Simulation summary

When a Ca interstitial defect (Caᵢ) in orthorhombic InLaO₃ is calculated with DFT-r2SCAN (remark: with one In atom pushed out of its site), the intercalation voltage for one added Ca atom is -1.38 V and the V(host + one Ca atom) − V(host) is 33.3 Å³.